Computed values

Calculations on HfTaNb (I4mm) with rVV10 yield a density of electronic states g(E) within roughly 0.2 eV on either side of the Fermi level of 1.352 states/eV per atom and an average v_F of 3.647 10⁵ m/s.
Calculations on SnPd2BaSb (P-1) with GGA-PBEsol yield a density of electronic states g(E) within roughly 0.4 eV on either side of the Fermi level of 0.519 states/eV per atom.